First-principles data

The (10-1) surface of monoclinic Al3LaCaO7 [P21] was studied in DFT-r2SCAN, where its surface energy per unit area equals 1.08 J/m^2. The point defect P_S in orthorhombic TiZnCuKSe3S [Ama2] was studied in the study of a defect in DD-RSH-CAM (with r2SCAN's lattice and size correction), where its donor level below the CBM (DD-RSH-CAM) equals 3.38 eV, its defect acceptor level above the VBM (DD-RSH-CAM) equals 1.26 eV and its deepest defect level from the nearest band edge (DD-RSH-CAM) equals 1.26 eV.